formula  symmetry  system  method  remark  result
rock-salt CdS  Fm-3m  -0.5% uniaxial strain along [110]  r2SCAN meta-GGA  -  E_strain 0.203 meV/atom; longitudinal stress in uniaxial tension (+) or compression (−) -0.501 GPa
rhombohedral GaAl4PSb4  R3m  +3% biaxial strain parallel to (0001)  r2SCAN meta-GGA  -  E_strain 19.13 meV/atom; mean in-plane normal stress in the tension-positive convention 3.545 GPa
monoclinic zirconium(IV) molybdate  C2/c  -2% [100] uniaxial strain  r2SCAN meta-GGA  -  E_strain 1.534 meV/atom; longitudinal stress in uniaxial tension (+) or compression (−) -1.810 GPa
trigonal TiSi2C3  P3m1  +1% biaxial strain parallel to (10-10)  DFT (PBEsol)  -  E_strain 2.976 meV/atom; mean in-plane normal stress in the tension-positive convention 4.285 GPa
rhombohedral ZnIn2SnO6  R3  +2.4% [0001] uniaxial strain  PBEsol+D3  -  E_strain 3.767 meV/atom; longitudinal stress in uniaxial tension (+) or compression (−) 3.678 GPa
trigonal In2GaTe3  P-3m1  +2% biaxial strain parallel to (0001)  DFT (PBEsol)  doubtful  E_strain 3.449 meV/atom
monoclinic magnesium metastannate  P21/m  -0.8% [010] uniaxial strain  PET-OMat-S (machine-learned potential)  -  E_strain 0.530 meV/atom; longitudinal stress in uniaxial tension (+) or compression (−) -1.565 GPa
orthorhombic WAlO4  Cmmm  -1.5% [001] uniaxial strain  PET-OMat-S (machine-learned potential)  doubtful: it relaxed to a cell whose proportions differ from the given one's by over 8%  E_strain 1.409 meV/atom; longitudinal stress in uniaxial tension (+) or compression (−) -2.835 GPa
zinc monoxide  -  shear strain of +1.5% between the [0001] and [11-20] directions  r2SCAN-L  -  E_strain 0.337 meV/atom; shear stress 0.570 GPa
monoclinic Br2ICl  C2/m  -1.5% biaxial strain parallel to (001)  r2SCAN+D3(BJ)  -  E_strain 0.825 meV/atom; mean in-plane normal stress in the tension-positive convention -0.274 GPa
trigonal Al6P3AsSb2  P3m1  +1% [0001] uniaxial strain  PET-MAD-S 1.6 (machine-learned potential)  -  E_strain 0.946 meV/atom; longitudinal stress in uniaxial tension (+) or compression (−) 1.293 GPa
3R-YCuO2  -  -2% [11-20] uniaxial strain  DFT-LDA  -  E_strain 2.972 meV/atom; longitudinal stress in uniaxial tension (+) or compression (−) -3.155 GPa
CrB4  Immm  +0.8% biaxial strain in the (001) plane  PET-OMAD-S (machine-learned potential)  -  E_strain 1.668 meV/atom; mean in-plane normal stress in the tension-positive convention 4.505 GPa
rhombohedral PbSnSSe  R3m  +0.8% [1-100] uniaxial strain  CHGNet 0.3.0 (machine-learned potential)  -  E_strain 0.056 meV/atom; longitudinal stress in uniaxial tension (+) or compression (−) 0.080 GPa
hexagonal magnesium boronitride  P63/mmc  +0.8% biaxial strain parallel to (10-10)  r2SCAN meta-GGA  -  E_strain 0.961 meV/atom; mean in-plane normal stress in the tension-positive convention 1.546 GPa
rhombohedral RhAl3S6  R-3  -0.8% [0001] uniaxial strain  r2SCAN meta-GGA  -  E_strain 0.387 meV/atom; longitudinal stress in uniaxial tension (+) or compression (−) -0.877 GPa
Sr2CaO3  P-3m1  +0.5% biaxial strain in the (0001) plane  r2SCAN meta-GGA  -  E_strain 0.404 meV/atom; mean in-plane normal stress in the tension-positive convention 0.992 GPa
NiAs-type BaO  P63/mmc  -3% biaxial strain in the (11-20) plane  DFT-LDA  -  E_strain 15.55 meV/atom; mean in-plane normal stress in the tension-positive convention -4.030 GPa
orthorhombic bismuth sulphide  -  (100) plane strained biaxially by +1.5%, remaining dimensions unchanged  r2SCAN+D3(BJ)-ATM  -  E_strain 3.407 meV/atom; mean in-plane normal stress in the tension-positive convention 1.424 GPa
orthorhombic Cu2SiS3  Cmc21  +1.5% biaxial strain parallel to (010)  PET-OMat-S (machine-learned potential)  -  E_strain 3.471 meV/atom; mean in-plane normal stress in the tension-positive convention 2.059 GPa
monoclinic SnSi6C  Pm  -0.75% biaxial strain parallel to (100)  r2SCAN meta-GGA  -  E_strain 1.597 meV/atom; mean in-plane normal stress in the tension-positive convention -1.856 GPa
orthorhombic Ta2Nb2AsN3  Pmm2  +0.8% biaxial strain parallel to (001)  DFT (PBEsol)  -  E_strain 2.726 meV/atom; mean in-plane normal stress in the tension-positive convention 4.504 GPa
orthorhombic RuGa2  Fddd  (100) plane strained biaxially by +2%, remaining dimensions unchanged  PET-OMAD-S (machine-learned potential)  -  E_strain 13.52 meV/atom; mean in-plane normal stress in the tension-positive convention 7.431 GPa
rhombohedral stannic sulfide  R-3m  +3% [1-100] uniaxial strain  optB88-vdW  -  E_strain 6.327 meV/atom; longitudinal stress in uniaxial tension (+) or compression (−) 2.815 GPa
orthorhombic MgZnO2  Pmmn  +2% biaxial strain parallel to (100)  r2SCAN meta-GGA  -  E_strain 8.246 meV/atom; mean in-plane normal stress in the tension-positive convention 6.909 GPa
trigonal Hf2SnS3Se3  P3m1  (0001) plane strained biaxially by +3%, remaining dimensions unchanged  r2SCAN+D3(BJ)  -  E_strain 20.36 meV/atom; mean in-plane normal stress in the tension-positive convention 4.263 GPa
AuCd-type NbPt  -  shear strain of +5.4% between the [010] and [001] directions  PET-OMat-S (machine-learned potential)  -  E_strain 10.20 meV/atom; shear stress 3.181 GPa
magnesium monoxide  -  +1.2% biaxial strain parallel to (110)  PET-OMat-S (machine-learned potential)  -  E_strain 3.033 meV/atom; mean in-plane normal stress in the tension-positive convention 4.147 GPa
10H-carborundum  P3m1  -1% [0001] uniaxial strain  Tersoff (force field)  -  E_strain 1.735 meV/atom; longitudinal stress in uniaxial tension (+) or compression (−) -5.387 GPa
rhombohedral strontium orthovanadate  R-3m  -1.5% biaxial strain parallel to (10-10)  r2SCAN+SOC  -  E_strain 3.777 meV/atom; mean in-plane normal stress in the tension-positive convention -2.932 GPa
monoclinic NaLi3B2F10  C2/m  +1% biaxial strain parallel to (001)  r2SCAN meta-GGA  -  E_strain 0.579 meV/atom; mean in-plane normal stress in the tension-positive convention 0.861 GPa
hexagonal KLuO2  P63/mmc  shear strain of +4.5% between the [1-100] and [11-20] directions  MACE-MPA-0 (machine-learned potential)  -  E_strain 6.704 meV/atom; shear stress 3.092 GPa